Simulation summary

Compound; System; Functional; Remark; Zn 2p3/2 BE (vs. E_vac of the adsorbate-free surface, one-point calibration to experiment) [eV]
clean surface of InGaZnO₄ in the amorphous phase; "surface Zn atom (bonded to 3 O, and to O of the adsorbate; 1.8 Å below the adsorbate-free surface's top heavy atom) beside intact adsorbed Mo(CO)6, coverage 0.86 per nm²"; HSE06 ΔSCF on r²SCAN+rVV10 geometries; "its lab check passed, but had no case like this; one small patch, and a learned potential made the glass; its calibration, in a metal, may not carry over"; 1027.93